Task: estimate the PW91 result for tetragonal BaFe2O6Zr in P4/mmm, No. 123 (remark: doubtful).
Answer: net spin moment 0.53 μ_B/atom

Q: What does MACE-MPA-0+D3(BJ) (machine-learned potential) give for Sr3O2Te in P-3m1?
A: The enthalpy of formation is -2.37 eV/atom.